Calculations on rutile TiO2 with 1 Hf for Ti in 8 formula units ((110) film clamped to the lattice of RuO2, space group P1, the ideal rutile cell's axes a ≤ b) with DFT-LDA (remark: the same calculation in r2SCAN+rVV10 missed its lab check; functionals disagree on how polar it is; for one orientation of the dopants; the cell is polar, so this may be a frozen ferroelectric's response; r2SCAN+rVV10 missed a lab check of how strain shifts anatase's soft mode; undoped rutile TiO2 comes out much too soft) yield a soft-mode frequency along a of 44 cm-1, a soft-mode frequency along b of 34 cm-1, a soft-mode frequency along c of 34 cm-1, a soft-mode share of the ionic permittivity along a of 0.15, a soft-mode share of the ionic permittivity along b of 0.11 and a soft-mode share of the ionic permittivity along c of 0.24.
With DFT (PBEsol), we obtain for perovskite (SrTiO3)_4 containing 1 substitutional Zr at Ti positions (epitaxial (001) film, -2% in-plane biaxial strain, P4 symmetry, axes apc ≤ bpc) (remark: the same calculation in r2SCAN+rVV10 missed its lab check; for one orientation of the dopants; the cell is polar, so this may be a frozen ferroelectric's response; r2SCAN+rVV10 missed a lab check of how strain shifts anatase's soft mode; omits the quantum motion that keeps real SrTiO3 non-polar) a soft-mode frequency along a of 61 cm-1, a soft-mode frequency along b of 61 cm-1, a soft-mode frequency along c of 162 cm-1, a soft-mode share of the ionic permittivity along a of 0.11, a soft-mode share of the ionic permittivity along b of 0.11 and a soft-mode share of the ionic permittivity along c of 0.46.